Calculated properties

Se-S-Sb glass (26 at.% S and 23 at.% Sb, balance Se) was studied in r²SCAN with HSE06's shift, where its calculated optical band gap (Tauc) equals 1.658 eV and its refractive index at 1550 nm equals 2.712.
Se-Sb-Te glass (33 at.% Sb and 22 at.% Te, balance Se) was studied in r²SCAN with HSE06's shift, where its calculated optical band gap (Tauc) equals 1.202 eV and its refractive index at 1550 nm equals 3.419.